Simulation summary

formula  system  method  remark  result
AlN  Al-site vacancy adjacent to Ca incorporated on the Al sublattice, net spin 2 μB at charge -2 and 1 μB at charge -3, in a metastable form at charge -2  HISS  the pair isn't bound at some charges; such values missed their lab check  E_em for electron capture at q = -2 (vertical, if radiative) 2.59 eV; optical ionization energy (vertical) for electron detrapping from charge -3 4.36 eV; vertical emission energy for radiative hole capture at charge state -3 2.26 eV; vertical excitation energy from the VBM to the defect level, initial charge state -2 4.03 eV
gas-phase ligand exchange Ti(N(CH3)2)2Cl2 + AlH3 → TiH(N(CH3)2)2Cl + AlH2Cl  -  PBE0-D3(BJ) on a saddle from the learned potential OrbMol-v2  not checked against measurements; DFT didn't confirm this saddle  relative electronic energy of the singlet TS for step 1 of 2 (separated reactants taken as zero) -73.5 kJ/mol
freestanding (10-10)-oriented film of wurtzite AlN (P63mc, 6 cation layers thick)  3×2 cell, bare, doped with 1 Lu for Al per 92 Å² cell, dopants in the middle layers  one-shot HSE06 on r²SCAN+rVV10 orbitals and geometries  not checked against measurements  solution energy (taking up rock-salt LuN and giving off wurtzite AlN) 1.705 eV per Lu
the reaction MoOF4* → MoF4* + O* on Mo(110) precovered with 10.7 NH per nm²  1.12 nm² cell  RPBE//rev-vdW-DF2  the barrier may be too high, as the path starts above the reactants' lowest state; the layer rearranges into a higher form than its reference, and a lower one may exist; no saddle, and the path may rise further  barrier along the proposed path, relative to the adsorbed reactant 0.95 eV; apparent activation energy along the proposed path, relative to the reactant in the gas phase 0.24 eV
CH3CH2I on F-precovered Ru(0001) (11.8 F/nm²)  1.02 nm² cell  rev-vdW-DF2  this method missed its lab check on clean surfaces  ΔE_ads (negative for stable adsorption) -1.37 eV; adsorption energy difference from the bare surface (positive if weaker) 0.06 eV
unmodified iridium (111)  ordered monolayer of the thiol C6H5F9S (R-SH → RS* + ½ H2, R = 1H,1H,2H,2H-perfluorohexyl), 2.62 molecules per nm², 1 per cell  rev-vdW-DF2  this kind of calculation missed its lab check  monolayer thickness (top atom of the uncoated surface to top atom of the molecules, excluding H) 7.7 Å
gaseous W(CO)4(py)  name: tetracarbonyl(pyridine)tungsten  ωB97M-V//ωB97X-D3(BJ)  -  C 2p character of the excess-electron orbital in the relaxed anion 68 %; N 2p character of the excess-electron orbital in the relaxed anion 19 %; W 5d character of the excess-electron orbital in the relaxed anion 6 %; root-mean-square (RMS) radius of the orbital occupied by the extra electron in the geometry-optimized anion 2.2 Å
amorphous-Al2O3/β-Ga2O3(-201) stack  O atom (bonded to 2 Al at 1.80 to 1.83 Å and 1 Ga at 1.95 Å; 2.6 Å from the defect's centre; 1.2 Å into the amorphous Al2O3 from the interface) at an O vacancy (charge 0; 0.8 Å into the β-Ga2O3 from the interface) in a stack  r²SCAN ΔSCF on HSE06 geometries  atoms' shifts narrowly missed their lab check; one small model of the interface; the glass has partly ordered; includes this model's interface dipole  O 1s XPS binding-energy shift relative to the mean peak position in defect-free β-Ga2O3 1.01 eV